First-principles data

SrCa3Hf4O12 [Pm] / DFT-HSE06 / lattice constant a: 5.614 Å / lattice constant b: 8.028 Å / lattice constant c: 5.754 Å
TaSn₄S₆Se₄ [P3m1], antimony replacing tin (site 2 of 4), 1 in 12 / r²SCAN+D3(BJ) / lattice constant a: 3.669 Å / lattice constant c: 30.35 Å / mean distance from the doped site to its 6 nearest neighbours: 2.630 Å / change in volume per atom: 0.337 %